{"compound": "Pd at the coincidence interface of Cu(111) with N-terminated TiN(111)", "system": "one solute atom per 0.66 nm², matched at 4:3 surface cells, rotated by 30°, TiN strained by -2.4% and -2.4%", "method": "r²SCAN", "remark": "not checked against measurements; an idealized interface, with no sites tried inside the TiN", "segregation energy from a substitutional site in bulk Cu (negative if bound) (most stable site) [eV]": 0.01}
{"compound": "amorphous SiO2 surface model (OH coverage = 4.1 nm⁻²)", "system": "band of the symmetric C-H stretch of CH3 bonded to N (2 modes per cell) at the reacting site before the step O-H* + O-SiMe2(NMe2)* → (O)2SiMe2* + HNMe2 (earlier: SiMe2(NMe2)2 binds at O-H and loses NMe2 as HNMe2), 1.5 nm² cell", "method": "r2SCAN+rVV10", "remark": "one small patch, and a learned potential made the glass", "mean length of the stretching bonds [Å]": 1.098, "Cartesian force constant between the bond's two atoms (along the bond) [eV/Å²]": 28.3}
{"compound": "CrB-type niobium monoboride", "method": "RPBE + Boltzmann transport", "remark": "the same calculation in r2SCAN missed its lab check", "phonon-limited resistivity at 373 K (along a) [μΩ cm]": 17.9, "phonon-limited resistivity at 373 K (along b) [μΩ cm]": 12.5, "phonon-limited resistivity at 373 K (along c) [μΩ cm]": 11.7, "phonon-limited resistivity at 373 K (averaged over directions) [μΩ cm]": 13.6}
{"compound": "free-standing (111) slab of polar orthorhombic (Pca21) HfO2 with 5 cation layers", "system": "polar axis c, with 1 × (F⁻ added on the positive face and O replaced by F on the negative face) per 45 Å² cell", "method": "one-shot HSE06 on r2SCAN+rVV10 orbitals and geometries", "remark": "this method missed its lab check; the k-mesh can miss a band edge", "ionisation energy (from the bulk band edge, polarization's positive face) [eV]": 8.69, "ionisation energy (from the bulk band edge, polarization's negative face) [eV]": 8.03}
{"compound": "gas-phase dissociative electron attachment e⁻ + GaCl2(OSiMe3) → GaCl2⁻ + OSiMe3", "method": "B2GP-PLYP-D3(BJ)//ωB97X-D3(BJ)", "remark": "not checked against measurements", "thermochemical threshold energy at 0 K [eV]": 1.55}
{"compound": "In2PtLi", "space_group": "Fm-3m", "system": "r2SCAN structure", "method": "r2SCAN + SOC + Boltzmann transport with a constant mean free path", "remark": "the same calculation in r2SCAN missed its lab check", "apparent carrier density from the size of the mean Hall coefficient at 295 K [×10²² cm⁻³]": 2.32, "Hall mobility at 295 K per nm of mean free path [cm²/(V s)]": 2.13}
{"compound": "beta-Ga2O3", "space_group": "C2/m", "system": "interstitial Co", "method": "HSE06", "distance from the Co atom to its nearest neighbour, O (charge +4) [Å]": 1.85, "distance from the Co atom to its nearest neighbour, O (charge +3) [Å]": 1.82, "distance from the Co atom to its nearest neighbour, O (charge +2) [Å]": 1.84, "distance from the Co atom to its nearest neighbour, O (charge +1) [Å]": 1.84}
{"compound": "gas-phase dissociation MgCl(NMe2)⁻ → Mg(NMe2) + Cl⁻", "method": "ωB97M-V//ωB97X-D3(BJ)", "remark": "not checked against measurements", "dissociation energy at 0 K [eV]": 1.98}
{"compound": "gas-phase ion-pair formation e⁻ + SnEtCl3 → SnEtCl2⁺ + Cl⁻ + e⁻", "method": "PBE0-D3(BJ)//ωB97X-D3(BJ)", "remark": "not checked against measurements", "thermochemical threshold energy at 0 K [eV]": 7.82}
{"compound": "O(2×1)/Mo(110) with threefold-hollow adsorption at θ_O = 0.5", "system": "I atom (bonded to Hf) of intact adsorbed HfI4, coverage 0.89 per nm²", "method": "r2SCAN ΔSCF on r2SCAN+rVV10 geometries", "remark": "its lab check passed, but had no case like this; a charge-transfer final state, so the main line may lie higher", "core-level I 3d5/2 binding energy (from the Fermi level, calibrated to one measured line) [eV]": 619.28}
{"compound": "NH2 on Cl-terminated Si0.5Ge0.5(100)-(2×1), with one Cl per dimer atom", "system": "coverage 0.82 per nm², intact", "method": "r2SCAN+rVV10", "remark": "distant slab atoms move, so it may depend on the cell's size; one random arrangement of the alloy; at best metastable, as a reacted form is lower in r2SCAN+rVV10; a bond of the surface opens", "deformation energy of the surface [eV]": 1.44, "deformation energy of the adsorbate [eV]": 0.02, "interaction energy of the deformed adsorbate and surface [eV]": -3.54, "nonlocal dispersion term of the adsorption energy [eV]": -0.18, "zero-point energy change on adsorption [eV]": 0.20, "highest harmonic wavenumber of the adsorbate [cm-1]": 3500}
{"compound": "ethanethiol on the clean Cu(100) surface", "system": "coverage 0.99 per nm², intact", "method": "vdW-DF2", "remark": "the same calculation in r2SCAN+rVV10 missed its lab check", "adsorption energy (negative if bound) [eV]": -0.56}
{"compound": "w-GaN with 8.33% As on the anion sublattice", "system": "stress-free, Ga48N44As4 cell", "method": "LDA", "remark": "the same calculation in r2SCAN+rVV10 missed its lab check", "optical permittivity perpendicular to c": 6.39, "optical permittivity along c": 6.79}
{"compound": "zinc-blende GaAs", "space_group": "F-43m", "system": "Cr on Ga's site, net spin 3 μB at charge 0 and 4 μB at charge -1", "method": "HSE06", "remark": "such values missed their lab check", "relaxation energy (charge 0, from the geometry of charge -1) [eV]": 0.15, "Huang Rhys factor (charge 0, from the geometry of charge -1)": 12, "effective phonon energy (charge 0, along the 0/-1 configuration coordinate) [meV]": 12, "relaxation energy (charge -1, from the geometry of charge 0) [eV]": 0.14, "Huang Rhys factor (charge -1, from the geometry of charge 0)": 11, "effective phonon energy (charge -1, along the 0/-1 configuration coordinate) [meV]": 12}
{"compound": "interstitial N at the coincidence interface of Si-terminated CoSi2(111) with N-terminated wurtzite AlN(000-1)", "system": "most stable site, one solute atom per 1.10 nm², matched at 9:13 surface cells, rotated by 13.9°, AlN strained by 0.7% and 0.7%", "method": "r²SCAN", "remark": "an idealized interface, with no sites tried inside the AlN", "shortest N-Si distance from the solute [Å]": 1.76, "shortest N-Co distance from the solute [Å]": 2.00, "Bader charge of the N solute [e]": -1.99, "Voronoi volume of the N solute [Å³]": 10.3}
{"compound": "a-Si3N4 with an areal density of 4.3 per nm² for NH2 and 4.3 per nm² for NH", "system": "reaction Mo(CO)6 → Mo(CO)5* + CO at a full inhibitor layer of HCOOH (bound by HCOOH + NH2* → CHO2* + NH3; 4.3 per nm²), less one molecule per cell,, 1.16 nm² cell, gas at 10 Pa", "method": "transition-state theory on optB88-vdW//r2SCAN+rVV10", "remark": "not checked against measurements; its edge-sharing tetrahedra may be unusually reactive; one patch of a glass that a learned potential made; the slab has a lower form; with estimated vibrations", "log10 of the rate constant of the reaction from the adsorbed state in s⁻¹ (250 °C)": 0.4}